Simulation summary

We ran vdW-DF-cx on SrPb₅Se₆ (No. 12) and found that its enthalpy of formation is -0.88 eV atom⁻¹. We ran MACE-MPA-0 (machine-learned potential) on VPd₂ (No. 63) and found that its enthalpy of formation is -0.24 eV atom⁻¹. We ran optB88-vdW on Mg₃CuNi₂In₃ (No. 189) and found that its enthalpy of formation is -0.12 eV atom⁻¹. We ran MS0 on Cr₃N₂ (No. 166) and found that its enthalpy of formation is -0.25 eV atom⁻¹. When Ca₃SiO (No. 74) is calculated with r²SCAN+rVV10 (remark: doubtful: it includes the strain energy of another functional's geometry), the enthalpy of formation is -1.67 eV atom⁻¹. When HfPt₅Al₄ (No. 123) is calculated with SevenNet-0 (machine-learned potential), the enthalpy of formation is -0.99 eV atom⁻¹. We ran SevenNet-l3i5 (machine-learned potential) on Ta₄CuAl₃ (No. 156) and found that its enthalpy of formation is -0.04 eV atom⁻¹. When Ba₃Sr₃As₄P₂ (No. 189) is calculated with PET-OMAD-S (machine-learned potential), the enthalpy of formation is -1.05 eV atom⁻¹.